DFT results

W_Mo+V_S defect complex in free-standing 2H-MoS2 single layer
functional: DFT-HSE06
remark: a lower bound, as the guest's own compounds aren't counted; not checked against measurements
E^f(q = 0) at the Mo-rich limit, W chemical potential set by bulk bcc W: 1.62 eV
E^f(q = 0) at the S-rich limit, W chemical potential set by bulk bcc W: 0.16 eV